DFT results

[r²SCAN+rVV10] BaCdSbH (P4/nmm): energy above the convex hull = 45 meV atom⁻¹, cohesion energy = 2.90 eV atom⁻¹, D_calc = 6.19 g/cm3, formation enthalpy with spin-orbit coupling = -0.728 eV atom⁻¹
[r²SCAN+rVV10] In8SnBi6 (R-3): 5s orbital population per In atom (occupied states) = 1.4, centre of gravity of the occupied In 5s states with respect to the Fermi energy = -4.91 eV, 5p orbital population per In atom (occupied states) = 1.7, 5s orbital population per Sn atom (occupied states) = 1.7, centre of gravity of the occupied Sn 5s states with respect to the Fermi energy = -6.67 eV, 5p orbital population per Sn atom (occupied states) = 2.3
[r2SCAN] Tl3In(AsO4)2 (C2/m, no. 12): absolute value of the nuclear quadrupole coupling constant of arsenic = 33.5 MHz, highest ν_NQR(As) = 18.4 MHz
[r2SCAN] RbSc(SeO3)2 (P6_3mc, no. 186): me* (DOS) = 4.0 mₑ, Nc at 300 K = 2e+20 cm⁻³, energy distance from the lowest conduction band to the next = 0.00 eV, hole effective mass = 3.3 mₑ, mdh* = 6.2 mₑ, effective density of states in the valence band at 300 K = 3.9e+20 cm⁻³